DFT results

We ran r2SCAN+rVV10 on I2 S2 Zr1 (P-1, no. 2) and found that its elastic modulus c45 is -0.2 GPa, its elastic modulus c46 is 0.0 GPa and its elastic modulus c56 is -0.9 GPa.

When Ag5 Ga1 Zn1 (P4/mmm, no. 123) is calculated with r²SCAN, the electron occupation of the 4d subshell per silver atom is 9.8, the occupied Ag 4d band centre relative to EF is -5.02 eV, the electron occupation of the 3d subshell per zinc atom is 10, the occupied Zn 3d band centre relative to EF is -7.76 eV, the electron occupation of the 4s subshell per gallium atom is 1.5 and the occupied Ga 4s band centre relative to EF is -6.27 eV.